First-principles data

crystal & symmetry & functional & ΔEf [eV/atom] & measured \\
\hline
AgCuZnGeTe4 & I-4 & r2SCAN+rVV10 & -0.17 & - \\
rhombohedral ordered Mg0.8Cd0.2Se & No. 160 & r2SCAN & -1.32 & - \\
tetragonal ordered ZnSe0.2S0.8 & No. 82 & r2SCAN & -0.95 & - \\
triclinic sodium orthoplumbate & No. 2 & r2SCAN & -1.43 & - \\
monoclinic Ta11W5 & No. 6 & r2SCAN+rVV10 & -0.04 & - \\
beta-As2Te3 & R-3m & r2SCAN+rVV10 & 0.01 & As2Te3 (C2/m): formation enthalpy -9 kcal/mol (298 K) \\
WAl4 & Cmmm & PBEsol & 0.27 & - \\
TaSb3O7 & P-1 & r2SCAN+rVV10 & -1.90 & - \\
Fe3O4 & Imma & r2SCAN+U & -1.65 & Fe3O4 (cubic, Fd-3m): formation enthalpy -1117 kJ/mol, or -1.654 eV/atom (293 K) \\
hexagonal YCo3B2 & No. 191 & r2SCAN & -0.40 & - \\
triclinic Ni6O7 & No. 1 & HSE06 & -1.26 & - \\
orthorhombic GdNi & No. 63 & r2SCAN & -0.32 & formation enthalpy -60 kJ/mol (298 K, high temperature calorimetry) \\